DFT results

Within r2SCAN+U, the (110) surface of Sr2FeSbO6 (I4/m) (ending in Sr2O2 over O and, on the other side, ending in O over FeSbO2) is found to have an avg. surface energy γs of 1.30 J m⁻², an offset of occupied surface levels above the VB edge of 0.23 eV, an energy separation of unfilled surface states below the conduction-band bottom of 0.80 eV and an average of the principal surface stresses (mean of both faces, tension positive) of 2.0 N/m. The N_O-V_O complex in monoclinic InGaZnO₄ (P2/m, monoclinic) (long-range-ordered alloy) was studied in r2SCAN, where its transition level ε(2+/+) measured from the VBM equals 0.11 eV and its transition level ε(+/−) measured from the VBM equals 1.89 eV.